DFT results

Calculations on the (106) surface of Cd3ZnBe2S6 (space group I-42d) with r2SCAN+rVV10 yield a surface formation energy of 0.65 J/m^2.

With LDA, we obtain for the (221) surface plane of pyrite-type As2Ni (spin-paired calculation) a surface formation energy of 1.32 J/m^2.

Calculations on the (10-1) surface plane of SrLa4O7 (strontium lanthanum oxide) (space group C2/m, #12) with r²SCAN yield a surface formation energy of 0.79 J/m^2.

Calculations on the (20-21) surface plane of intermetallic Ru3Al (space group P63/mmc, #194) with r²SCAN yield a surface formation energy of 2.26 J/m^2.

With r²SCAN, we obtain for the (11-26) surface plane of Cd7STe6 (space group R3m, #160) a surface formation energy of 0.35 J/m^2.

With r²SCAN, we obtain for the (121) surface plane of ErScS3 (erbium scandium sulfide) (space group Pnma, #62) (another termination) a surface formation energy of 0.82 J/m^2.

With r²SCAN, we obtain for the (110) surface plane of chalcopyrite As2BeSn a surface formation energy of 0.83 J/m^2.

Calculations on the (311) surface plane of La6TaN8 (lanthanum tantalum nitride) (space group Fm-3m, #225) with r²SCAN yield a surface formation energy of 0.76 J/m^2.

Calculations on the (110) surface plane of Al16LiS16Te8 (space group Cm, #8) with r²SCAN (remark: perhaps lowered by a distortion) yield a surface formation energy of 0.48 J/m^2.

With r²SCAN, we obtain for the (001) surface plane of CrO25Si11 (space group C2, #5) (spin-paired calculation) a surface formation energy of 0.43 J/m^2.

Calculations on the (111) surface of Rh2FeAl (space group Fm-3m) with r²SCAN yield a surface formation energy of 2.45 J/m^2.

With r2SCAN+rVV10, we obtain for the (10-10) surface plane of As8GeTi9 (space group P-6m2, #187) a surface formation energy of 1.52 J/m^2.

With r2SCAN+rVV10, we obtain for the (021) surface plane of Sr3SnS4 (strontium tin sulfide) (space group Pmmm, #47) a surface formation energy of 0.60 J/m^2.

With r²SCAN, we obtain for the (211) surface plane of AsO24Sn7Sr8 (space group P1, #1) (remark: may be polar) a surface formation energy of 1.21 J/m^2.

With r²SCAN, we obtain for the (0001) surface plane of HfNTe (space group R-3m, #166) a surface formation energy of 0.03 J/m^2.

Calculations on the (0001) surface plane of Hf9Ta7N24 (hafnium tantalum nitride) (space group R-3, #148) with r²SCAN yield a surface formation energy of 1.45 J/m^2.